Computed values

## cubic BAs
PBEsol results
lattice constant a: 4.780 Å
density: 5.212 g/cm³
mean distance to the nearest neighbour: 2.070 Å
mean distance from As to its 4 nearest neighbours: 2.070 Å
expt.: a = 4.777 Å, density = 5.22 g/cm³ (zincblende, 300 K)

## Ga2CuSiN4 in P-6m2, Al substituting for Si, 1 of 4 replaced
PBEsol results
lattice constant a: 3.201 Å
lattice constant c: 9.400 Å
mean distance from the doped site to its 5 nearest neighbours: 1.985 Å
change in volume per atom: 1.321 %

## Ga7AlPt4 in P-43m, Cd substituting for Ga (site 2 of 3), 1 of 28 replaced
r2SCAN results
lattice constant a: 5.944 Å
mean distance from the doped site to its 4 nearest neighbours: 2.728 Å
change in volume per atom: 0.754 %

## ZnSiN2 in P3m1, Ge substituting for N (next to 3 Si and 1 Zn), 1 of 18 replaced
PBE results
lattice constant a: 3.121 Å
lattice constant c: 5.364 Å
mean distance from the doped site to its 4 nearest neighbours: 2.251 Å
change in volume per atom: 5.283 %